Calculated properties

1. InGaZnO₄ in a low-density amorphous state at 5.24 g/cm³, O atom (neighbours Ga at 1.91 Å (which has 4 O), Zn at 2.04 Å (4 O), In at 2.19 Å (6 O), In at 2.34 Å (4 O); 2.81 Å from the defect) at an O vacancy (charge +1; the missing O was bonded to 1 In, 1 Ga and 2 Zn; nearest metals In at 1.9 Å, Zn at 2.3 Å, Zn at 2.4 Å, Ga at 2.7 Å and Zn at 3.6 Å): r²SCAN (remark: a learned potential made the glass; this form is never the stable one in HSE06) s-orbital spin population in the atom's PAW sphere 0.011 electrons, spin-up minus spin-down p occupancy of the atom's PAW sphere 0.044 electrons